a-InGaZnO4 (low density, 5.24 g/cc), O atom (bonded to 2 In, 1 Ga and 1 Zn; 3.34 Å from the defect) at an O vacancy (charge +2; the missing O was bonded to 1 Ga and 2 Zn; nearest metals Zn at 1.9 Å, Zn at 2.0 Å, Ga at 2.2 Å, Zn at 3.3 Å and Ga at 3.5 Å) by LAK on r2SCAN geometries (remark: such values missed their lab check; a learned potential made the glass; the sign means little, as η is near 1) => ¹⁷O quadrupolar coupling constant C_Q -1.92 MHz
gaseous NFBr, name: bromofluoronitrogen by ωB97X-D3(BJ) => ZPE 0.128 eV
Y-substituted CaTiO3 perovskite (2 Y replacing Ti, 1 O vacancy, 8-f.u. cell), lowest arrangement found, stress-free, space group P1, pseudocubic axes a ≤ b ≤ c by PBEsol (remark: not checked against measurements; includes local shifts around the defects) => mean polar displacement Δ_Ti along a 0.020 Å, site-averaged Ti polar displacement δb 0.093 Å, mean Ti polar displacement along the c axis 0.096 Å
amorphous ternary oxide containing gallium and zinc in a mole ratio of 1 to 2, Ga atom (with a share of the trapped electrons; neighbours O at 1.90, 1.92 and 1.94 Å; nearest metal Ga at 2.55 Å; 2.93 Å from the defect) at interstitial H (charge -1; as a hydroxyl; nearest metals Zn at 2.5 Å, Zn at 2.7 Å, Zn at 2.8 Å, Ga at 2.9 Å and Ga at 3.0 Å) by HSE06 ΔSCF on r2SCAN geometries (remark: not checked against measurements; a learned potential made the glass; it may ionize in a larger cell; metals trap two of the electrons, and in HSE06 such forms are almost never as stable as charge +1; without the cell's charged background, about 0.2 eV higher per unit of positive charge) => Ga 2p binding energy relative to the average for gallium in the defect-free film -1.41 eV